Q: What does PBEsol give for a (110) thin film of Y₂NiZn (about 10 Å thick, with Cu for the outermost Y)?
A: The mean nearest-neighbour (NN) spacing is 2.510 Å, the thickness between the outermost atoms is 7.006 Å and the d_NN between a substituted site and the rest of the film is 2.436 Å.

Q: What does r2SCAN give for the (11-20) surface of Ti4SiC2S [P-6m2] (6.2 Å film)?
A: The mean nearest-neighbour (NN) spacing is 2.135 Å, the slab thickness between the outermost nuclei is 5.637 Å and the minimum atomic pair distance r_min is 2.007 Å.

Task: estimate the HSE06 result for the (100) FrNa₂SbS₄ surface [I4̄2m] (11.0 Å film).
Answer: mean nearest-neighbour (NN) spacing 2.607 Å, slab thickness between the outermost nuclei 10.01 Å and minimum atomic pair distance r_min 2.315 Å

Q: What does PBEsol give for the (010) surface of In2Ga2N3As [Cm] (8.5 Å film)?
A: The mean nearest-neighbour (NN) spacing is 2.039 Å, the slab thickness between the outermost nuclei is 8.419 Å and the minimum atomic pair distance r_min is 1.862 Å.

Q: What does PBEsol give for the (11-20) surface of Ga5N2PAs2 [R3m] (7.3 Å film)?
A: The mean nearest-neighbour (NN) spacing is 2.136 Å, the slab thickness between the outermost nuclei is 6.733 Å and the minimum atomic pair distance r_min is 1.868 Å.

Q: What does PBEsol give for a (100) thin film of CdHgS₂ (about 10 Å thick ({110} on the underlying cubic axes), with Te for the outermost S)?
A: The mean nearest-neighbour (NN) spacing is 2.536 Å, the thickness between the outermost atoms is 9.456 Å and the d_NN between a substituted site and the rest of the film is 2.711 Å.

Q: What does r2SCAN give for a (0001) slab of Co (cobalt metal) [R3̄m] (14.7 Å film)?
A: The mean nearest-neighbour (NN) spacing is 2.308 Å, the slab thickness between the outermost nuclei is 13.51 Å and the minimum atomic pair distance r_min is 2.239 Å.

Task: estimate the PBEsol result for a (010) film of Ti5In (about 12 Å thick, with Nb for the outermost Ti).
Answer: mean nearest-neighbour (NN) spacing 2.825 Å, thickness between the outermost atoms 10.43 Å and d_NN between a substituted site and the rest of the film 2.800 Å

Q: What does r2SCAN give for the (010) NbWMo₄ surface [Cmm2] (6.7 Å film)?
A: The mean nearest-neighbour (NN) spacing is 2.691 Å, the slab thickness between the outermost nuclei is 4.697 Å and the minimum atomic pair distance r_min is 2.650 Å.

Task: estimate the r2SCAN result for the (010) surface of Pd2NiTe6 [C2/m] (6.0 Å film).
Answer: mean nearest-neighbour (NN) spacing 2.548 Å, slab thickness between the outermost nuclei 4.166 Å and minimum atomic pair distance r_min 2.448 Å

Q: What does r2SCAN give for the (010) surface of Hf2CoSn [P21/m] (5.4 Å film)?
A: The mean nearest-neighbour (NN) spacing is 2.530 Å, the slab thickness between the outermost nuclei is 4.430 Å and the minimum atomic pair distance r_min is 2.417 Å.

Q: What does PBEsol give for a (001) thin film of SrCa₄Au₂ (about 8 Å thick (on the ordered crystal's own axes), with Y for the outermost Ca)?
A: The mean nearest-neighbour (NN) spacing is 2.945 Å, the thickness between the outermost atoms is 6.918 Å and the d_NN between a substituted site and the rest of the film is 2.736 Å.